{"formula": "Rh2Ga2Ge", "sg": "P-3m1, #164", "xc": "MACE-MPA-0 (machine-learned potential)", "bulk elastic modulus [GPa]": 142}
{"formula": "La2RhNiB2N2", "sg": "P-4m2", "xc": "HISS+SOC", "volume [Å³ per atom]": 13}
{"formula": "Co2NiRu5", "sg": "I4/mmm, #139", "xc": "MS0", "net magnetic moment μ [μ_B/atom]": 0.4}
{"formula": "MoW3", "sg": "Immm, #71", "xc": "DFT-PBEsol", "lowest zone-center optical phonon frequency (negative if imaginary) [1/cm]": 130.2}
{"formula": "YHI2", "sg": "P63/mmc, #194", "xc": "optB88-vdW", "formation energy [eV atom⁻¹]": -1.7}
{"formula": "ZnAlPSe", "sg": "R3m, #160", "xc": "DFT-r2SCAN", "CBM effective mass [m_0]": 0.36}
{"formula": "antiperovskite Sr3SnO", "sg": "Pm-3m, #221", "case": "-0.8% uniaxial strain along [001]", "xc": "optPBE-vdW", "energy relative to the unstrained structure [meV/atom]": 0.483, "σ_uniaxial (tensile > 0) [GPa]": -0.664}
{"formula": "zinc-blende AlAs", "case": "-2% biaxial strain in the (111) plane", "xc": "DFT-HSE06", "theoretical minimum direct energy gap [eV]": 3.003, "expt.": "unstrained AlAs (zincblende, F-43m): smallest direct gap 3.14 eV (300 K, transmission)"}
{"formula": "PbO", "sg": "I4/m, #87", "case": "+3.6% shear strain between [100] and [001]", "xc": "DFT (LDA)", "remark": "without LO-TO splitting", "highest Γ-point phonon frequency [1/cm]": 505}
{"formula": "SrZrPbO5", "sg": "P-1", "case": "on the lattice of CaZrPbO5", "xc": "DFT-PBEsol", "remark": "without LO-TO splitting", "highest Γ-point phonon frequency [1/cm]": 738}
{"formula": "AlGa3N4", "sg": "Amm2, #38", "xc": "DFT (LDA)", "formation energy [eV atom⁻¹]": -0.9}
{"formula": "monoclinic Ga2O3", "xc": "DFT-r2SCAN", "theoretical bandgap [eV]": 3.0, "expt.": "band gap 4.7 eV (β)"}